* AlSb in No. 136: TM enthalpy of formation 0.04 eV/atom; vs lab value: AlSb (sphalerite, F-43m): formation enthalpy = -12.44 kcal/mol (298 K, extrapolated from 800 K with constant ΔCp, solid-electrolyte emf)
* Au$_2$Te$_2$S in No. 12: optB86b-vdW (remark: doubtful: it includes the strain energy of another functional's geometry) enthalpy of formation 0.05 eV/atom
* CrFePt2 in I-4m2: PBEsol enthalpy of formation -0.20 eV/atom
* Nb$_2$TaMo$_3$ in No. 35: HSE06 (remark: doubtful: it includes the strain energy of another functional's geometry) enthalpy of formation -0.04 eV/atom
* Rh$_3$Pd$_3$Zn$_3$InGa$_2$ in No. 35: HSE06 enthalpy of formation -0.74 eV/atom
* Mg2Zr2Al in I4/mmm: PET-OMat-S (machine-learned potential) enthalpy of formation -0.20 eV/atom
* Sn5S4Te in R-3m: HSE06 enthalpy of formation -0.32 eV/atom
* W$_2$IrPt in No. 123: TPSS (remark: doubtful: it includes the strain energy of another functional's geometry) enthalpy of formation -0.24 eV/atom